Simulation summary

Task: estimate the r²SCAN result for tetragonal FeNi2Rh (P4/mmm, tetragonal).
Answer: C11 295 GPa, C12 199 GPa, C13 166 GPa, C33 313 GPa, C44 141 GPa and C66 164 GPa

Task: estimate the r²SCAN result for rhombohedral MgGe(BO3)2 (R-3, rhombohedral).
Answer: C11 418 GPa, C12 112 GPa, C13 71.3 GPa, C33 236 GPa, C44 75.3 GPa and C14 19.6 GPa

Q: What does r2SCAN+rVV10 give for triclinic C10H16O10Zn (P-1, triclinic)?
A: The C44 is 8.3 GPa, the C55 is 26.1 GPa, the C66 is 10.4 GPa, the C14 is 6.1 GPa, the C15 is 20.9 GPa and the C16 is 7.1 GPa.

Q: What does r²SCAN give for orthorhombic K3Ti(O2)2F3 (Cmcm, orthorhombic)?
A: The C11 is 67.9 GPa, the C12 is 16.7 GPa, the C13 is 29.9 GPa, the C22 is 67.9 GPa, the C23 is 23.6 GPa and the C33 is 89.8 GPa.

Task: estimate the r²SCAN result for triclinic CaAgP3O9 (P-1, triclinic).
Answer: C44 24.4 GPa, C55 23.0 GPa, C66 24.2 GPa, C14 6.6 GPa, C15 0.3 GPa and C16 -24.7 GPa

Q: What does r2SCAN+rVV10 give for orthorhombic CaCuScTe3 (Cmcm, orthorhombic)?
A: The C11 is 105 GPa, the C12 is 33.3 GPa, the C13 is 21.8 GPa, the C22 is 78.8 GPa, the C23 is 29.2 GPa and the C33 is 84.7 GPa.

Q: What does r2SCAN+rVV10 give for triclinic C15H13BrN2 (P-1, triclinic)?
A: The C24 is -0.9 GPa, the C25 is -0.4 GPa, the C26 is -3.8 GPa, the C34 is 0.3 GPa, the C35 is 4.1 GPa and the C36 is 2.1 GPa.

Task: estimate the r2SCAN+rVV10 result for hexagonal Ba3CrS5 (P6_3/mcm, hexagonal).
Answer: C11 90.0 GPa, C12 37.6 GPa, C13 24.8 GPa, C33 90.0 GPa and C44 27.3 GPa

Q: What does r²SCAN give for monoclinic Ca3Au2Sn2 (C2/m, monoclinic)?
A: The C46 is 1.8 GPa.

Task: estimate the r²SCAN result for HfTi2Nb (P4/mmm).
Answer: C11 171 GPa, C12 82.4 GPa, C13 93.6 GPa, C33 153 GPa, C44 37.9 GPa and C66 45.4 GPa

Task: estimate the r²SCAN result for Y3Mg3PdCuAu (P-6).
Answer: C11 95.9 GPa, C12 49.2 GPa, C13 67.5 GPa, C33 87.0 GPa and C44 37.7 GPa

Q: What does r²SCAN give for monoclinic GdLu3S6 (P2_1/m, monoclinic)?
A: The C11 is 133 GPa, the C12 is 37.1 GPa, the C13 is 59.7 GPa, the C22 is 143 GPa, the C23 is 51.6 GPa and the C33 is 148 GPa.

Task: estimate the r²SCAN result for tetragonal Ba2MgAl3Sn4 (P-4m2, tetragonal).
Answer: C11 69.3 GPa, C12 44.6 GPa, C13 26.0 GPa, C33 82.8 GPa, C44 33.6 GPa and C66 15.5 GPa

Q: What does r2SCAN+rVV10 give for monoclinic Bi2MnSe4 (C2/m, monoclinic)?
A: The C44 is 5.1 GPa, the C55 is 22.7 GPa, the C66 is 34.4 GPa, the C15 is -2.7 GPa, the C25 is 1.1 GPa and the C35 is -0.2 GPa.

Q: What does r²SCAN give for monoclinic LiP (P2_1/c, monoclinic)?
A: The C44 is 30.6 GPa, the C55 is 24.1 GPa, the C66 is 33.4 GPa, the C15 is 0.6 GPa, the C25 is -2.9 GPa and the C35 is 4.3 GPa.

Task: estimate the r²SCAN result for triclinic Au5Si (P1, triclinic).
Answer: C11 158 GPa, C12 91.6 GPa, C13 83.5 GPa, C22 117 GPa, C23 85.8 GPa and C33 182 GPa